DFT results

Crystal, Case, Method, Remark, Initial-state ΔBE(In 1s) vs. the In mean in the defect-free film [eV], Initial-state indium 1s core-electron binding energy minus that of the same atom without the defect [eV]
InGaZnO4 in the amorphous phase, "In atom (with a share of the trapped electrons; neighbours O at 2.12, 2.18, 2.26 and 2.31 Å; nearest metal In at 2.84 Å; 2.08 Å from the defect) at an O vacancy (charge 0; the missing O was bonded to 2 In, 1 Ga and 1 Zn; nearest metals In at 2.0 Å, In at 2.1 Å, Ga at 2.4 Å, Zn at 2.4 Å and In at 3.2 Å)", DFT (r2SCAN), not checked against measurements; a learned potential made the glass; with the core hole its sign may differ, 0.18, 0.31